formula; case; functional; remark; result
Al(CH3)I2* dissociation to Al(CH3)I* + I* at the (110) surface of molybdenum; -; harmonic transition-state theory on RPBE//rev-vdW-DF2; the path may not begin at the reactant's pose; log10 of the probability of reaction per surface impingement from the gas at 300 °C -5.2
reaction AlH3(N(CH3)3)* → AlH2(N(CH3)3)* + H* on Al-terminated θ-CuAl2(001) precovered with 2.2 acac per nm²; 1.83 nm² cell, acac: acetylacetonate; harmonic transition-state theory on rev-vdW-DF2; "this method missed its lab check on clean surfaces' barriers; the layer has a lower arrangement that the search missed; the barrier may be too high, as the path starts above the reactants' lowest state; the layer rearranges into a higher form than its reference, and a lower one may exist; may be too fast, as any rise to the separated fragments isn't counted"; log10 of the reactive uptake coefficient at 300 °C, excluding site blocking by the layer -4.4
reaction Ru(EtCp)2* → Ru(EtCp)* + (EtCp)* on Ru(0001) precovered with 5.0 O per nm²; slab cell with a surface area of 1.59 nm²; harmonic transition-state theory on r2SCAN+rVV10//rev-vdW-DF2; "the same calculation in rev-vdW-DF2 missed its lab check on clean surfaces' barriers; a lower path, on which other bonds change too, may exist; the path may rise further; any barrier to entering the layer is left out; only an estimate, as no saddle converged; may be too fast, as any rise to the separated fragments isn't counted"; log10 of the reactive uptake coefficient at 300 °C, excluding site blocking by the layer -3.8
the reaction Si2Cl6* → 2 SiCl3* on Si-terminated NbSi2(10-12) precovered with 3.9 CH3O per nm²; 1.53 nm² cell; harmonic transition-state theory on optB88-vdW//rev-vdW-DF2; "the same calculation in rev-vdW-DF2 missed its lab check on clean surfaces' barriers; the surface itself rearranges; the layer rearranges into a higher form than its reference, and a lower one may exist; only an estimate, as no saddle converged; may be too fast, as any rise to the separated fragments isn't counted"; log10 of the reactive uptake coefficient at 300 °C, excluding site blocking by the layer -3.3
the reaction HCHO* → HCO* + H* on Ir(111) precovered with 13.6 F per nm²; 1.03 nm² cell; harmonic transition-state theory on r2SCAN+rVV10//rev-vdW-DF2; "the same calculation in rev-vdW-DF2 missed its lab check on clean surfaces' barriers; any barrier to entering the layer is left out"; log10 of the reactive uptake coefficient at 300 °C, excluding site blocking by the layer 0.0
H–I bond cleavage (HI* → H* + I*) on the O-covered (14.5 atoms/nm²) Si termination of tetragonal MoSi2(112); slab cell with a surface area of 1.24 nm²; harmonic transition-state theory on optB88-vdW//rev-vdW-DF2; "the same calculation in rev-vdW-DF2 missed its lab check on clean surfaces' barriers; the layer has a lower arrangement that the search missed; the surface itself rearranges; may include a further rebuilding of the surface; any barrier to entering the layer is left out"; log10 of the reactive uptake coefficient at 300 °C, excluding site blocking by the layer 0.0
surface dissociation step HCN* + * → CN* + H* on Si/Ti-terminated Ti5Si3(0001); -; harmonic transition-state theory on RPBE//rev-vdW-DF2; the program warned about an electronic state; log10 of the probability of reaction per surface impingement from the gas at 300 °C 0.0
reaction Rh(cod)(Cp)* → Rh(cod)* + (Cp)* on Rh(111) precovered with 3.8 NH per nm²; 1.57 nm² cell, cod: 1,5-cyclooctadiene; harmonic transition-state theory on r2SCAN+rVV10//rev-vdW-DF2; "the same calculation in rev-vdW-DF2 missed its lab check on clean surfaces' barriers; any barrier to entering the layer is left out; only an estimate, as no saddle converged; the slab's lower magnetic state isn't used; may be too fast, as any rise to the separated fragments isn't counted"; log10 of the reactive uptake coefficient at 300 °C, excluding site blocking by the layer -0.7
reaction Al(CH3)3* → Al(CH3)2* + CH3* on Al/Ni-terminated NiAl(110) precovered with 8.5 CO per nm²; slab cell with a surface area of 0.94 nm²; harmonic transition-state theory on optB88-vdW//rev-vdW-DF2; "the same calculation in rev-vdW-DF2 missed its lab check on clean surfaces' barriers; the barrier may be far too high, as the top wasn't joined to the reactant; any barrier to entering the layer is left out; no saddle, as the path falls straight to the products"; log10 of the reactive uptake coefficient at 300 °C, excluding site blocking by the layer -4.5
dissociation of adsorbed Al(CH3)3 into adsorbed Al(CH3)2 and CH3 on mixed Al/Sc-terminated Al3Sc(111) precovered with 16.4 aluminum atoms per nm²; slab cell with a surface area of 1.16 nm²; harmonic transition-state theory on rev-vdW-DF2; "this method missed its lab check on clean surfaces' barriers; the surface itself rearranges; only an estimate, as no saddle converged"; log10 of the probability of reaction per surface impingement from the gas at 300 °C 0.0
formation of Al(C2H5)2* and C2H5* from Al(C2H5)3* on the Al-terminated (100) face of RuAl precoated with aluminum at 14.9 at./nm²; slab cell with a surface area of 1.07 nm²; harmonic transition-state theory on rev-vdW-DF2; "this method missed its lab check on clean surfaces' barriers; the layer is metastable; no saddle, as the path falls straight to the products; may be too fast, as any rise to the separated fragments isn't counted"; log10 of the probability of reaction per surface impingement from the gas at 300 °C 0.0